First-principles data

We ran transition-state theory on optB88-vdW//r2SCAN+rVV10 on the reaction O-H* + Ru(C6H6)(chd) → O-Ru(C6H6)(chd·H)* (Ru(C6H6)(chd) = (benzene)(1,3-cyclohexadiene)ruthenium) at a full inhibitor layer of (dimethylamino)trimethylsilane (bound by SiMe3(NMe2) + H* → SiC3H9* + C2H7N; 0.7 per nm²) on methylated amorphous SiO2 (a model of SiOCH), with 2.8 Si-CH3 and 1.4 OH per nm² (1.45 nm² cell, gas at 10 Pa) (remark: not checked against measurements; one patch of a glass that a learned potential made; the product can fall back, so it assumes a further step that takes 1 s; the slab may have a lower form; with estimated vibrations) and found that its log10 of the net rate per site in s⁻¹, ignoring competing reactions (150 °C) is -12.7, its log10 of the net rate per site in s⁻¹, ignoring competing reactions (250 °C) is -13.2 and its log10 of the net rate per site in s⁻¹, ignoring competing reactions (350 °C) is -13.6.